Relaxed structures from a DFT study of these cases:
- a 2-atom W cluster on bare monoclinic WO3(001)
- a single W adatom on bare monoclinic WO3(001)
- a 3-atom W cluster on bare monoclinic WO3(001)
- a 4-atom W cluster on bare monoclinic WO3(001)
- a 5-atom W cluster on bare monoclinic WO3(001)
- a 6-atom W cluster on bare monoclinic WO3(001)

They can include metastable forms and reference structures, such as a clean host or a free molecule. Learned potentials proposed many of the starting structures, and made any amorphous part.

A slab (O96W33, net moment 1.9 μB), relaxed in r2SCAN+rVV10 with the first 64 atoms held:
129
Lattice="10.4162 0 0 -0.0416 10.4161 0 0 0 34.3" pbc="T T F"
O 4.424 1.112 2
O 9.318 1.441 2.007
O 9.612 6.32 2
O 4.089 6.649 2.007
W 4.149 1.048 3.661
W 9.276 1.123 3.662
O 8.126 4.812 3.746
O 2.88 4.854 3.699
W 4.048 6.331 3.662
W 9.336 6.256 3.661
O 2.897 10.02 3.746
O 8.067 10.062 3.699
O 2.665 2.281 3.782
O 5.56 5.126 3.781
O 7.852 7.489 3.782
O 0.332 10.335 3.781
O 7.857 2.3 4.171
O 0.109 2.528 4.24
O 5.28 2.56 4.194
O 0.368 5.108 4.168
O 2.628 7.508 4.171
O 5.297 7.736 4.24
O 0.051 7.768 4.194
O 5.555 10.316 4.168
W 1.564 3.659 4.407
W 6.673 3.763 4.408
W 6.751 8.867 4.407
W 1.444 8.971 4.408
O 9.296 0.739 5.964
O 3.805 1.02 5.976
O 4.067 5.947 5.964
O 8.992 6.228 5.976
O 1.916 3.687 6.095
O 6.723 4.072 6.104
O 7.103 8.895 6.095
O 1.494 9.28 6.104
W 4.214 0.994 7.665
W 9.344 1.102 7.664
O 0.459 2.131 7.727
O 5.624 2.179 7.666
O 8.207 2.538 7.728
O 0.05 4.708 7.725
W 9.402 6.202 7.665
W 4.115 6.31 7.664
O 5.646 7.339 7.727
O 0.395 7.387 7.666
O 2.978 7.746 7.728
O 5.237 9.916 7.725
O 3.039 2.491 8.233
O 5.211 4.751 8.222
O 2.626 5.152 8.223
O 8.226 7.699 8.233
O -0.018 9.959 8.222
O 7.813 10.36 8.223
W 1.601 3.622 8.293
W 6.707 3.694 8.293
O 7.883 5.107 8.284
W 6.788 8.83 8.293
W 1.478 8.902 8.293
O 2.654 10.315 8.284
O 4.554 1.029 9.857
O 9.432 1.367 9.868
O 9.741 6.237 9.857
O 4.203 6.575 9.868
O 6.738 3.298 10.016
O 1.185 3.586 9.983
O 1.496 8.46 9.973
O 6.369 8.799 9.985
W 4.172 0.978 11.548
O 3.011 4.742 11.521
O 8.198 9.977 11.523
W 9.444 0.979 11.558
O 2.726 2.148 11.571
W 4.171 6.204 11.563
W 9.399 6.233 11.56
O 7.912 7.337 11.569
O 3.045 9.884 11.593
O 0.452 10.267 11.637
O 8.266 4.694 11.731
O 5.674 5.049 11.73
O 5.31 2.462 12.145
W 6.796 3.574 12.14
O 0.444 5.074 12.135
O 2.718 7.317 12.115
O 0.065 7.684 12.116
W 6.774 8.816 12.131
O 7.949 2.122 12.165
O 0.148 2.416 12.206
W 1.594 3.608 12.17
O 5.332 7.618 12.194
W 1.58 8.8 12.201
O 5.607 10.283 12.151
O 9.466 0.462 13.746
O 3.589 0.956 13.672
O 4.058 5.704 13.707
O 9.011 6.218 13.768
O 7.286 8.793 13.8
O 2.036 3.595 13.876
O 1.612 9.108 13.914
O 6.78 3.871 14.034
O 5.509 7.501 15.2
O 5.436 10.005 15.176
W 4.111 0.751 15.299
W 4.199 6.287 15.324
W 9.498 0.797 15.428
W 9.364 6.264 15.448
O 0.434 2.181 15.516
O 0.388 4.96 15.586
O 5.487 2.03 15.715
O 8.291 2.229 15.803
O 2.865 7.416 15.774
O 0.217 7.54 15.755
W 7.096 3.608 15.901
W 6.755 8.792 15.984
W 1.493 3.572 16.074
O 8.049 7.418 16.081
O 8.091 10.115 16.067
O 3.15 2.294 16.213
O 3.169 4.775 16.241
O 2.952 10.063 16.21
O 8.331 4.903 16.309
O 5.509 5.255 16.304
O 0.263 10.122 16.263
W 1.555 8.738 16.366
W 4.689 3.521 16.671
O 6.409 3.341 17.62
O 6.157 8.832 17.569
O 1.196 3.54 17.74
O 1.597 8.45 18.023

A slab (O96W33, net moment 0.1 μB), relaxed in r2SCAN+rVV10 with the first 64 atoms held:
129
Lattice="10.4162 0 0 -0.0416 10.4161 0 0 0 34.3" pbc="T T F"
O 4.424 1.112 2
O 9.318 1.441 2.007
O 9.612 6.32 2
O 4.089 6.649 2.007
W 4.149 1.048 3.661
W 9.276 1.123 3.662
O 8.126 4.812 3.746
O 2.88 4.854 3.699
W 4.048 6.331 3.662
W 9.336 6.256 3.661
O 2.897 10.02 3.746
O 8.067 10.062 3.699
O 2.665 2.281 3.782
O 5.56 5.126 3.781
O 7.852 7.489 3.782
O 0.332 10.335 3.781
O 7.857 2.3 4.171
O 0.109 2.528 4.24
O 5.28 2.56 4.194
O 0.368 5.108 4.168
O 2.628 7.508 4.171
O 5.297 7.736 4.24
O 0.051 7.768 4.194
O 5.555 10.316 4.168
W 1.564 3.659 4.407
W 6.673 3.763 4.408
W 6.751 8.867 4.407
W 1.444 8.971 4.408
O 9.296 0.739 5.964
O 3.805 1.02 5.976
O 4.067 5.947 5.964
O 8.992 6.228 5.976
O 1.916 3.687 6.095
O 6.723 4.072 6.104
O 7.103 8.895 6.095
O 1.494 9.28 6.104
W 4.214 0.994 7.665
W 9.344 1.102 7.664
O 0.459 2.131 7.727
O 5.624 2.179 7.666
O 8.207 2.538 7.728
O 0.05 4.708 7.725
W 9.402 6.202 7.665
W 4.115 6.31 7.664
O 5.646 7.339 7.727
O 0.395 7.387 7.666
O 2.978 7.746 7.728
O 5.237 9.916 7.725
O 3.039 2.491 8.233
O 5.211 4.751 8.222
O 2.626 5.152 8.223
O 8.226 7.699 8.233
O -0.018 9.959 8.222
O 7.813 10.36 8.223
W 1.601 3.622 8.293
W 6.707 3.694 8.293
O 7.883 5.107 8.284
W 6.788 8.83 8.293
W 1.478 8.902 8.293
O 2.654 10.315 8.284
O 4.554 1.029 9.857
O 9.432 1.367 9.868
O 9.741 6.237 9.857
O 4.203 6.575 9.868
O 6.739 3.232 9.97
O 1.238 3.593 10.008
O 1.508 8.47 10.001
O 6.392 8.808 9.986
W 4.211 1.006 11.557
W 9.437 0.992 11.562
O 2.718 2.106 11.634
O 3.064 4.712 11.641
O 8.308 4.659 11.604
O 5.725 5.056 11.57
W 4.272 6.188 11.559
W 9.349 6.195 11.573
O 7.909 7.343 11.601
O 3.082 9.873 11.603
O 8.242 9.94 11.58
O 0.479 10.287 11.682
W 1.603 8.756 12.04
O 7.95 2.085 12.131
O 0.136 2.451 12.144
O 5.288 2.478 12.12
W 1.593 3.618 12.137
O 0.487 5.079 12.131
O 2.722 7.303 12.109
O 0.099 7.701 12.101
O 5.648 10.306 12.126
W 6.82 3.563 12.173
O 5.336 7.645 12.153
W 6.793 8.841 12.185
O 4.33 5.771 13.668
O 9.009 6.167 13.664
O 9.44 0.602 13.78
O 3.785 0.873 13.78
O 1.938 3.442 13.929
O 6.807 3.915 13.879
O 7.155 8.835 13.888
O 1.703 9.148 13.896
O 0.621 7.159 15.147
O 0.128 4.656 15.355
W 4.323 6.122 15.353
W 9.185 6.118 15.424
W 4.168 0.91 15.454
W 9.352 0.851 15.478
O 5.567 2.098 15.566
O 8.226 2.323 15.635
O 5.771 7.25 15.576
O 3.211 7.62 15.678
W 1.634 8.796 15.72
O 5.312 9.918 15.75
O 2.638 5.203 15.797
W 1.555 3.424 15.872
O 0.377 2.016 15.977
O 0.124 9.805 16.002
O 5.248 4.725 16.133
O 7.957 4.965 16.105
O 8.356 7.604 16.084
O 3.032 2.331 16.152
W 6.759 3.456 16.168
W 6.766 8.756 16.216
O 2.767 10.166 16.217
O 7.961 10.243 16.201
W 1.085 6.109 16.764
O 1.29 4.268 17.523
O 1.295 7.752 17.502
O 6.773 3.143 17.825
O 6.49 8.638 17.876

A slab (O96W33, net moment 1.9 μB), relaxed in r2SCAN+rVV10 with the first 64 atoms held:
129
Lattice="10.4162 0 0 -0.0416 10.4161 0 0 0 34.3" pbc="T T F"
O 4.424 1.112 2
O 9.318 1.441 2.007
O 9.612 6.32 2
O 4.089 6.649 2.007
W 4.149 1.048 3.661
W 9.276 1.123 3.662
O 8.126 4.812 3.746
O 2.88 4.854 3.699
W 4.048 6.331 3.662
W 9.336 6.256 3.661
O 2.897 10.02 3.746
O 8.067 10.062 3.699
O 2.665 2.281 3.782
O 5.56 5.126 3.781
O 7.852 7.489 3.782
O 0.332 10.335 3.781
O 7.857 2.3 4.171
O 0.109 2.528 4.24
O 5.28 2.56 4.194
O 0.368 5.108 4.168
O 2.628 7.508 4.171
O 5.297 7.736 4.24
O 0.051 7.768 4.194
O 5.555 10.316 4.168
W 1.564 3.659 4.407
W 6.673 3.763 4.408
W 6.751 8.867 4.407
W 1.444 8.971 4.408
O 9.296 0.739 5.964
O 3.805 1.02 5.976
O 4.067 5.947 5.964
O 8.992 6.228 5.976
O 1.916 3.687 6.095
O 6.723 4.072 6.104
O 7.103 8.895 6.095
O 1.494 9.28 6.104
W 4.214 0.994 7.665
W 9.344 1.102 7.664
O 0.459 2.131 7.727
O 5.624 2.179 7.666
O 8.207 2.538 7.728
O 0.05 4.708 7.725
W 9.402 6.202 7.665
W 4.115 6.31 7.664
O 5.646 7.339 7.727
O 0.395 7.387 7.666
O 2.978 7.746 7.728
O 5.237 9.916 7.725
O 3.039 2.491 8.233
O 5.211 4.751 8.222
O 2.626 5.152 8.223
O 8.226 7.699 8.233
O -0.018 9.959 8.222
O 7.813 10.36 8.223
W 1.601 3.622 8.293
W 6.707 3.694 8.293
O 7.883 5.107 8.284
W 6.788 8.83 8.293
W 1.478 8.902 8.293
O 2.654 10.315 8.284
O 4.554 1.029 9.857
O 9.432 1.367 9.868
O 9.741 6.237 9.857
O 4.203 6.575 9.868
O 6.741 3.263 9.992
O 1.22 3.589 10.011
O 1.511 8.446 9.972
O 6.36 8.801 9.981
O 7.896 7.349 11.536
O 8.199 9.942 11.52
W 9.448 0.931 11.568
W 4.204 0.985 11.554
O 3.034 4.722 11.57
O 5.692 5.059 11.605
W 4.218 6.186 11.556
W 9.372 6.255 11.55
O 3.079 9.874 11.598
O 0.479 10.253 11.61
O 2.731 2.122 11.652
O 8.289 4.694 11.654
O 7.955 2.124 12.124
O 5.311 2.468 12.12
W 1.568 3.612 12.105
W 6.827 3.57 12.113
O 0.454 5.071 12.146
O 2.73 7.284 12.13
O 0.074 7.68 12.127
O 0.165 2.425 12.181
O 5.326 7.617 12.2
W 1.621 8.775 12.177
W 6.768 8.813 12.165
O 5.634 10.291 12.156
O 9.44 0.483 13.66
O 8.87 6.225 13.67
O 3.753 0.877 13.752
O 4.228 5.651 13.758
O 7.22 8.76 13.849
O 2.037 3.604 13.914
O 6.733 3.967 13.906
O 1.693 9.111 13.887
O 8.288 2.42 14.985
O 0.374 2.168 15.335
W 9.386 6.23 15.307
W 4.134 0.744 15.418
W 9.463 0.688 15.41
O 0.191 4.717 15.414
W 4.334 6.042 15.425
O 0.437 7.306 15.416
O 5.729 7.213 15.538
O 5.375 9.836 15.508
O 5.594 1.97 15.715
O 3.113 7.426 15.676
W 6.755 3.346 15.785
W 1.829 3.538 15.829
O 0.212 9.889 16.05
O 3.051 2.218 16.112
O 8.308 7.479 16.122
W 6.782 8.701 16.135
O 7.972 10.231 16.1
O 5.473 4.657 16.172
O 8.319 4.807 16.151
O 2.908 4.94 16.209
W 1.673 8.59 16.168
O 2.894 10.044 16.262
W 9.497 3.208 16.47
O 7.674 2.858 17.314
O 0.79 3.446 17.41
O 1.54 8.203 17.805
O 6.413 8.688 17.781

A slab (O96W33, net moment 0.1 μB), relaxed in r2SCAN+rVV10 with the first 64 atoms held:
129
Lattice="10.4162 0 0 -0.0416 10.4161 0 0 0 34.3" pbc="T T F"
O 4.424 1.112 2
O 9.318 1.441 2.007
O 9.612 6.32 2
O 4.089 6.649 2.007
W 4.149 1.048 3.661
W 9.276 1.123 3.662
O 8.126 4.812 3.746
O 2.88 4.854 3.699
W 4.048 6.331 3.662
W 9.336 6.256 3.661
O 2.897 10.02 3.746
O 8.067 10.062 3.699
O 2.665 2.281 3.782
O 5.56 5.126 3.781
O 7.852 7.489 3.782
O 0.332 10.335 3.781
O 7.857 2.3 4.171
O 0.109 2.528 4.24
O 5.28 2.56 4.194
O 0.368 5.108 4.168
O 2.628 7.508 4.171
O 5.297 7.736 4.24
O 0.051 7.768 4.194
O 5.555 10.316 4.168
W 1.564 3.659 4.407
W 6.673 3.763 4.408
W 6.751 8.867 4.407
W 1.444 8.971 4.408
O 9.296 0.739 5.964
O 3.805 1.02 5.976
O 4.067 5.947 5.964
O 8.992 6.228 5.976
O 1.916 3.687 6.095
O 6.723 4.072 6.104
O 7.103 8.895 6.095
O 1.494 9.28 6.104
W 4.214 0.994 7.665
W 9.344 1.102 7.664
O 0.459 2.131 7.727
O 5.624 2.179 7.666
O 8.207 2.538 7.728
O 0.05 4.708 7.725
W 9.402 6.202 7.665
W 4.115 6.31 7.664
O 5.646 7.339 7.727
O 0.395 7.387 7.666
O 2.978 7.746 7.728
O 5.237 9.916 7.725
O 3.039 2.491 8.233
O 5.211 4.751 8.222
O 2.626 5.152 8.223
O 8.226 7.699 8.233
O -0.018 9.959 8.222
O 7.813 10.36 8.223
W 1.601 3.622 8.293
W 6.707 3.694 8.293
O 7.883 5.107 8.284
W 6.788 8.83 8.293
W 1.478 8.902 8.293
O 2.654 10.315 8.284
O 4.554 1.029 9.857
O 9.432 1.367 9.868
O 9.741 6.237 9.857
O 4.203 6.575 9.868
O 6.748 3.263 9.977
O 1.194 3.602 9.986
O 1.506 8.518 10.017
O 6.364 8.783 9.984
O 8.189 9.951 11.492
W 9.384 0.984 11.557
W 4.22 1.06 11.56
O 2.711 2.145 11.564
O 3.019 4.734 11.591
O 5.699 5.068 11.607
W 4.208 6.164 11.555
W 9.399 6.216 11.559
O 7.925 7.333 11.585
O 8.314 4.691 11.651
O 3.043 9.911 11.705
O 0.443 10.266 11.767
O 7.939 2.111 12.13
O 5.306 2.498 12.099
O 2.718 7.324 12.121
O 0.096 7.691 12.15
W 1.608 8.8 12.14
W 6.759 8.806 12.131
O 5.617 10.287 12.135
O 0.115 2.426 12.157
W 1.563 3.583 12.189
W 6.834 3.623 12.195
O 0.457 5.086 12.163
O 5.325 7.609 12.205
O 9.324 0.561 13.702
O 3.731 1.095 13.69
O 4.189 5.647 13.721
O 8.957 6.185 13.77
O 7.266 8.797 13.805
O 1.914 3.45 13.909
O 6.807 3.98 13.902
O 1.7 9.027 14.042
O 5.508 10.082 15.197
W 4.338 0.993 15.302
O 5.626 7.326 15.314
W 9.197 0.918 15.376
W 4.323 6.01 15.397
O 8.209 2.431 15.535
O 0.158 4.694 15.544
W 9.27 6.158 15.456
O 5.505 2.329 15.659
O 0.375 7.223 15.864
W 1.689 8.498 15.889
O 0.393 1.912 15.977
O 2.916 4.821 16.021
O 3.132 7.363 15.991
W 6.707 8.728 15.983
O 8.191 7.547 16.073
O -0.007 9.999 16.079
O 7.902 10.268 16.097
W 1.534 3.65 16.16
O 2.838 2.018 16.261
W 6.846 3.589 16.293
O 5.471 4.901 16.309
O 8.129 4.986 16.285
O 3.306 10.105 16.297
W 1.618 0.456 16.722
O 6.163 8.767 17.584
O 1.602 9.071 17.638
O 1.264 3.704 17.833
O 6.915 3.121 17.91

A slab (O96W33, net moment 1.5 μB), relaxed in r2SCAN+rVV10 with the first 64 atoms held:
129
Lattice="10.4162 0 0 -0.0416 10.4161 0 0 0 34.3" pbc="T T F"
O 4.424 1.112 2
O 9.318 1.441 2.007
O 9.612 6.32 2
O 4.089 6.649 2.007
W 4.149 1.048 3.661
W 9.276 1.123 3.662
O 8.126 4.812 3.746
O 2.88 4.854 3.699
W 4.048 6.331 3.662
W 9.336 6.256 3.661
O 2.897 10.02 3.746
O 8.067 10.062 3.699
O 2.665 2.281 3.782
O 5.56 5.126 3.781
O 7.852 7.489 3.782
O 0.332 10.335 3.781
O 7.857 2.3 4.171
O 0.109 2.528 4.24
O 5.28 2.56 4.194
O 0.368 5.108 4.168
O 2.628 7.508 4.171
O 5.297 7.736 4.24
O 0.051 7.768 4.194
O 5.555 10.316 4.168
W 1.564 3.659 4.407
W 6.673 3.763 4.408
W 6.751 8.867 4.407
W 1.444 8.971 4.408
O 9.296 0.739 5.964
O 3.805 1.02 5.976
O 4.067 5.947 5.964
O 8.992 6.228 5.976
O 1.916 3.687 6.095
O 6.723 4.072 6.104
O 7.103 8.895 6.095
O 1.494 9.28 6.104
W 4.214 0.994 7.665
W 9.344 1.102 7.664
O 0.459 2.131 7.727
O 5.624 2.179 7.666
O 8.207 2.538 7.728
O 0.05 4.708 7.725
W 9.402 6.202 7.665
W 4.115 6.31 7.664
O 5.646 7.339 7.727
O 0.395 7.387 7.666
O 2.978 7.746 7.728
O 5.237 9.916 7.725
O 3.039 2.491 8.233
O 5.211 4.751 8.222
O 2.626 5.152 8.223
O 8.226 7.699 8.233
O -0.018 9.959 8.222
O 7.813 10.36 8.223
W 1.601 3.622 8.293
W 6.707 3.694 8.293
O 7.883 5.107 8.284
W 6.788 8.83 8.293
W 1.478 8.902 8.293
O 2.654 10.315 8.284
O 4.554 1.029 9.857
O 9.432 1.367 9.868
O 9.741 6.237 9.857
O 4.203 6.575 9.868
O 6.744 3.286 10.046
O 1.185 3.594 10.002
O 1.499 8.463 9.991
O 6.373 8.807 10.005
W 4.162 0.983 11.539
W 9.453 0.968 11.548
O 3.02 4.738 11.514
O 8.21 9.971 11.526
O 2.715 2.139 11.56
W 4.176 6.196 11.553
W 9.389 6.237 11.55
O 7.904 7.332 11.561
O 3.056 9.877 11.599
O 0.468 10.273 11.624
O 8.275 4.694 11.737
O 5.681 5.052 11.713
O 5.297 2.462 12.149
W 1.578 3.615 12.132
W 6.799 3.551 12.057
O 0.444 5.089 12.137
O 2.714 7.303 12.115
O 0.055 7.688 12.12
W 6.757 8.822 12.099
O 7.949 2.106 12.156
O 0.139 2.419 12.205
O 5.323 7.62 12.19
W 1.581 8.786 12.169
O 5.607 10.292 12.155
O 9.475 0.447 13.74
O 3.568 0.952 13.669
O 4.066 5.683 13.693
O 2.036 3.604 13.844
O 8.986 6.212 13.76
O 7.278 8.784 13.777
O 1.607 9.108 13.888
O 6.795 3.861 14.004
O 5.459 10.031 15.142
O 5.481 7.522 15.166
W 4.114 0.749 15.286
W 4.194 6.287 15.301
W 9.503 0.811 15.413
W 9.355 6.253 15.433
O 0.433 2.199 15.466
O 0.411 4.988 15.545
O 5.485 2.044 15.68
O 2.829 7.402 15.695
O 0.183 7.558 15.735
O 8.288 2.218 15.775
W 7.092 3.612 15.84
W 6.769 8.794 15.946
W 1.5 3.585 16.025
O 8.025 7.405 16.08
O 8.095 10.107 16.053
O 3.162 2.311 16.173
O 3.169 4.8 16.249
O 5.535 5.262 16.249
O 2.968 10.056 16.198
O 8.361 4.878 16.29
W 1.543 8.737 16.32
O 0.272 10.149 16.261
W 4.697 3.537 16.639
O 6.135 8.838 17.519
O 6.398 3.345 17.582
O 1.189 3.538 17.689
O 1.599 8.417 17.971

A slab (O96W33, net moment 1 μB), relaxed in r2SCAN+rVV10 with the first 64 atoms held:
129
Lattice="10.4162 0 0 -0.0416 10.4161 0 0 0 34.3" pbc="T T F"
O 4.424 1.112 2
O 9.318 1.441 2.007
O 9.612 6.32 2
O 4.089 6.649 2.007
W 4.149 1.048 3.661
W 9.276 1.123 3.662
O 8.126 4.812 3.746
O 2.88 4.854 3.699
W 4.048 6.331 3.662
W 9.336 6.256 3.661
O 2.897 10.02 3.746
O 8.067 10.062 3.699
O 2.665 2.281 3.782
O 5.56 5.126 3.781
O 7.852 7.489 3.782
O 0.332 10.335 3.781
O 7.857 2.3 4.171
O 0.109 2.528 4.24
O 5.28 2.56 4.194
O 0.368 5.108 4.168
O 2.628 7.508 4.171
O 5.297 7.736 4.24
O 0.051 7.768 4.194
O 5.555 10.316 4.168
W 1.564 3.659 4.407
W 6.673 3.763 4.408
W 6.751 8.867 4.407
W 1.444 8.971 4.408
O 9.296 0.739 5.964
O 3.805 1.02 5.976
O 4.067 5.947 5.964
O 8.992 6.228 5.976
O 1.916 3.687 6.095
O 6.723 4.072 6.104
O 7.103 8.895 6.095
O 1.494 9.28 6.104
W 4.214 0.994 7.665
W 9.344 1.102 7.664
O 0.459 2.131 7.727
O 5.624 2.179 7.666
O 8.207 2.538 7.728
O 0.05 4.708 7.725
W 9.402 6.202 7.665
W 4.115 6.31 7.664
O 5.646 7.339 7.727
O 0.395 7.387 7.666
O 2.978 7.746 7.728
O 5.237 9.916 7.725
O 3.039 2.491 8.233
O 5.211 4.751 8.222
O 2.626 5.152 8.223
O 8.226 7.699 8.233
O -0.018 9.959 8.222
O 7.813 10.36 8.223
W 1.601 3.622 8.293
W 6.707 3.694 8.293
O 7.883 5.107 8.284
W 6.788 8.83 8.293
W 1.478 8.902 8.293
O 2.654 10.315 8.284
O 4.554 1.029 9.857
O 9.432 1.367 9.868
O 9.741 6.237 9.857
O 4.203 6.575 9.868
O 6.746 3.236 9.988
O 1.239 3.606 10.033
O 1.522 8.453 10.024
O 6.396 8.822 10.004
W 4.199 1.015 11.547
W 9.456 0.987 11.554
O 2.71 2.106 11.621
O 8.319 4.656 11.617
O 5.744 5.066 11.558
W 4.295 6.183 11.551
W 9.333 6.205 11.562
O 7.896 7.34 11.585
O 3.092 9.875 11.625
O 8.257 9.938 11.585
O 3.074 4.717 11.655
O 0.492 10.287 11.667
W 1.609 8.73 11.982
O 7.95 2.069 12.132
O 0.126 2.454 12.142
O 5.28 2.487 12.112
W 6.829 3.541 12.145
W 1.577 3.637 12.081
O 0.483 5.095 12.134
O 2.728 7.292 12.122
O 0.089 7.705 12.103
O 5.65 10.326 12.136
O 5.328 7.655 12.151
W 6.781 8.86 12.153
O 4.359 5.757 13.661
O 8.989 6.183 13.66
O 9.46 0.59 13.777
O 3.775 0.9 13.778
O 1.919 3.437 13.906
O 6.805 3.894 13.858
O 7.154 8.827 13.861
O 1.702 9.16 13.879
O 0.616 7.173 15.128
O 0.132 4.685 15.33
W 4.332 6.114 15.341
W 4.162 0.897 15.448
W 9.179 6.126 15.414
W 9.367 0.851 15.469
O 5.569 2.08 15.605
O 8.236 2.33 15.611
O 5.783 7.232 15.566
O 3.222 7.625 15.64
W 1.633 8.796 15.672
O 5.317 9.902 15.675
W 1.57 3.423 15.819
O 2.639 5.212 15.752
O 0.388 2.018 15.959
O 0.13 9.806 16.003
O 3.046 2.351 16.134
W 6.768 3.449 16.149
O 5.238 4.704 16.116
O 7.937 4.984 16.085
O 8.374 7.626 16.075
W 6.771 8.762 16.177
O 2.768 10.171 16.211
O 7.962 10.249 16.178
W 1.087 6.104 16.742
O 1.3 4.279 17.483
O 1.309 7.736 17.485
O 6.807 3.157 17.81
O 6.469 8.656 17.834

A slab (O96W33, net moment 1 μB), relaxed in r2SCAN+rVV10 with the first 64 atoms held:
129
Lattice="10.4162 0 0 -0.0416 10.4161 0 0 0 34.3" pbc="T T F"
O 4.424 1.112 2
O 9.318 1.441 2.007
O 9.612 6.32 2
O 4.089 6.649 2.007
W 4.149 1.048 3.661
W 9.276 1.123 3.662
O 8.126 4.812 3.746
O 2.88 4.854 3.699
W 4.048 6.331 3.662
W 9.336 6.256 3.661
O 2.897 10.02 3.746
O 8.067 10.062 3.699
O 2.665 2.281 3.782
O 5.56 5.126 3.781
O 7.852 7.489 3.782
O 0.332 10.335 3.781
O 7.857 2.3 4.171
O 0.109 2.528 4.24
O 5.28 2.56 4.194
O 0.368 5.108 4.168
O 2.628 7.508 4.171
O 5.297 7.736 4.24
O 0.051 7.768 4.194
O 5.555 10.316 4.168
W 1.564 3.659 4.407
W 6.673 3.763 4.408
W 6.751 8.867 4.407
W 1.444 8.971 4.408
O 9.296 0.739 5.964
O 3.805 1.02 5.976
O 4.067 5.947 5.964
O 8.992 6.228 5.976
O 1.916 3.687 6.095
O 6.723 4.072 6.104
O 7.103 8.895 6.095
O 1.494 9.28 6.104
W 4.214 0.994 7.665
W 9.344 1.102 7.664
O 0.459 2.131 7.727
O 5.624 2.179 7.666
O 8.207 2.538 7.728
O 0.05 4.708 7.725
W 9.402 6.202 7.665
W 4.115 6.31 7.664
O 5.646 7.339 7.727
O 0.395 7.387 7.666
O 2.978 7.746 7.728
O 5.237 9.916 7.725
O 3.039 2.491 8.233
O 5.211 4.751 8.222
O 2.626 5.152 8.223
O 8.226 7.699 8.233
O -0.018 9.959 8.222
O 7.813 10.36 8.223
W 1.601 3.622 8.293
W 6.707 3.694 8.293
O 7.883 5.107 8.284
W 6.788 8.83 8.293
W 1.478 8.902 8.293
O 2.654 10.315 8.284
O 4.554 1.029 9.857
O 9.432 1.367 9.868
O 9.741 6.237 9.857
O 4.203 6.575 9.868
O 6.742 3.27 9.999
O 1.205 3.579 10.005
O 1.52 8.468 9.996
O 6.377 8.8 10.049
O 3.033 4.718 11.539
W 4.192 6.155 11.545
W 4.217 1.02 11.556
W 9.457 0.994 11.557
O 2.726 2.117 11.631
O 8.309 4.682 11.627
O 5.7 5.07 11.64
W 9.428 6.199 11.555
O 7.914 7.326 11.63
O 3.085 9.906 11.639
O 8.224 9.931 11.645
O 0.456 10.275 11.608
W 6.74 8.789 11.965
O 7.962 2.102 12.141
O 5.318 2.481 12.137
O 0.468 5.081 12.136
O 2.739 7.3 12.147
O 0.082 7.675 12.12
W 1.611 8.793 12.135
O 5.643 10.285 12.145
O 0.136 2.415 12.204
W 1.595 3.589 12.168
W 6.844 3.591 12.171
O 5.318 7.624 12.199
O 4.211 5.599 13.703
O 8.959 6.101 13.705
O 9.443 0.505 13.778
O 3.825 0.96 13.786
O 1.599 9.203 13.839
O 1.994 3.573 13.872
O 6.892 3.96 13.91
O 7.112 8.7 13.912
W 4.046 6.085 15.338
W 9.534 6.141 15.324
O 2.943 7.511 15.304
W 9.52 0.88 15.45
O 0.377 7.413 15.364
W 4.141 1.012 15.468
O 0.472 2.09 15.623
O 5.558 2.294 15.572
O 0.211 4.734 15.574
O 8.307 2.344 15.685
O 5.433 7.45 15.746
W 6.857 8.975 15.682
O 5.443 10.115 15.907
W 6.882 3.45 16.117
O 2.878 4.963 16.14
O 8.345 7.536 16.13
W 1.635 8.764 16.07
O 2.904 10.127 16.131
W 1.596 3.496 16.228
O 5.577 5.109 16.243
O 0.194 9.978 16.162
O 3.058 2.289 16.254
O 8.103 5.161 16.348
O 8.067 10.231 16.25
W 6.788 6.595 16.885
O 1.695 8.195 17.664
O 6.822 3.204 17.788
O 1.211 3.573 17.866
O 6.601 6.834 18.544
